Calculated properties

1. Ba2PdMoTe4 (space group P21/m, monoclinic): r²SCAN theoretical density 6.05 g/cm³, energy above the convex hull of competing phases 123 meV per atom, crystal binding energy relative to isolated atoms 3.97 eV atom⁻¹, density of states at the Fermi energy 0.17 per eV per atom
2. SrFe6Sb (space group P4/nmm, tetragonal): r²SCAN theoretical density 6.15 g/cm³, energy above the convex hull of competing phases 245 meV per atom, crystal binding energy relative to isolated atoms 4.09 eV atom⁻¹, density of states at the Fermi energy 0.69 per eV per atom
3. CuInO (space group P3, trigonal): r²SCAN theoretical density 7.98 g/cm³, energy above the convex hull of competing phases 69 meV per atom, crystal binding energy relative to isolated atoms 4.02 eV atom⁻¹, density of states at the Fermi energy 0.16 per eV per atom
4. InMo2N3 (space group R-3m): r²SCAN theoretical density 8.25 g/cm³, energy above the convex hull of competing phases 195 meV per atom, crystal binding energy relative to isolated atoms 4.93 eV atom⁻¹, density of states at the Fermi energy 0.21 per eV per atom
5. La2Co2S5 (space group Pnma): r2SCAN+rVV10 theoretical density 5.05 g/cm³, energy above the convex hull of competing phases 62 meV per atom, crystal binding energy relative to isolated atoms 5.33 eV atom⁻¹
6. W3Ru3Cd (space group Cm, monoclinic): r²SCAN theoretical density 14.75 g/cm³, crystal binding energy relative to isolated atoms 6.20 eV atom⁻¹, density of states at the Fermi energy 0.633 per eV per atom
7. CaV4CoInSi (space group C2/m): r²SCAN theoretical density 5.74 g/cm³, energy above the convex hull of competing phases 79 meV per atom, crystal binding energy relative to isolated atoms 4.43 eV atom⁻¹, density of states at the Fermi energy 0.83 per eV per atom
8. NbWS4 (space group P-6m2, hexagonal): r²SCAN theoretical density 5.67 g/cm³, energy above the convex hull of competing phases 21 meV per atom, crystal binding energy relative to isolated atoms 5.41 eV atom⁻¹, density of states at the Fermi energy 0.15 per eV per atom
9. CaSiO2 (space group P21, monoclinic): r²SCAN theoretical density 2.82 g/cm³, energy above the convex hull of competing phases 101 meV per atom, crystal binding energy relative to isolated atoms 5.92 eV atom⁻¹, density of states at the Fermi energy 0.02 per eV per atom
10. SnSiF (space group P-1): r2SCAN+rVV10 theoretical density 4.46 g/cm³, energy above the convex hull of competing phases 96 meV per atom, crystal binding energy relative to isolated atoms 4.38 eV atom⁻¹, density of states at the Fermi energy 0.15 per eV per atom
11. CdFe2HfO6 (space group Pbcm, orthorhombic): r2SCAN+U theoretical density 6.92 g/cm³
12. MgOs2O6 (space group Pnn2, orthorhombic): HSE06 theoretical density 8.11 g/cm³
13. Ir3TaO8 (space group Immm, orthorhombic): r²SCAN theoretical density 11.14 g/cm³, energy above the convex hull of competing phases 69 meV per atom, crystal binding energy relative to isolated atoms 5.82 eV atom⁻¹, density of states at the Fermi energy 0.33 per eV per atom
14. Ni2CoMoO6 (space group Cmmm, orthorhombic): r2SCAN+U theoretical density 5.07 g/cm³, energy above the convex hull of competing phases 301 meV per atom
15. ScNiPt (space group Pnma): r²SCAN theoretical density 10.28 g/cm³, crystal binding energy relative to isolated atoms 5.56 eV atom⁻¹, density of states at the Fermi energy 0.709 per eV per atom
16. Li2NiMn2AlO8 (space group P21): r2SCAN+U theoretical density 4.25 g/cm³, energy above the convex hull of competing phases 6 meV per atom
17. C14H6N6Se (space group P-1): r2SCAN+D4 theoretical density 1.93 g/cm³, energy above the convex hull of competing phases 282 meV per atom
18. LaAgMgSe3 (space group Amm2, orthorhombic): r2SCAN+rVV10 theoretical density 5.72 g/cm³, energy above the convex hull of competing phases 39 meV per atom, crystal binding energy relative to isolated atoms 4.36 eV atom⁻¹, density of states at the Fermi energy 0.11 per eV per atom
19. MoB4 (space group P63/mmc, hexagonal): r²SCAN theoretical density 5.62 g/cm³, energy above the convex hull of competing phases 7 meV per atom, crystal binding energy relative to isolated atoms 6.34 eV atom⁻¹, density of states at the Fermi energy 0.11 per eV per atom [expt.: density 6.176 g/cm³]
20. AgZrNSe (space group Pmmn, orthorhombic): r²SCAN theoretical density 6.73 g/cm³, crystal binding energy relative to isolated atoms 5.15 eV atom⁻¹
21. TaW2Ge (space group P4/mmm, tetragonal): r²SCAN theoretical density 16.06 g/cm³, energy above the convex hull of competing phases 96 meV per atom, crystal binding energy relative to isolated atoms 7.01 eV atom⁻¹, density of states at the Fermi energy 0.30 per eV per atom
22. In2RuNbO8 (space group P2/c, monoclinic): r²SCAN theoretical density 6.42 g/cm³, crystal binding energy relative to isolated atoms 5.29 eV atom⁻¹
23. SnSi2O5 (space group P-1, triclinic): r2SCAN+rVV10 theoretical density 3.80 g/cm³, energy above the convex hull of competing phases 93 meV per atom, crystal binding energy relative to isolated atoms 5.98 eV atom⁻¹
24. TaSi (space group Cmcm, orthorhombic): r²SCAN theoretical density 10.75 g/cm³, energy above the convex hull of competing phases 157 meV per atom, crystal binding energy relative to isolated atoms 6.73 eV atom⁻¹, density of states at the Fermi energy 0.34 per eV per atom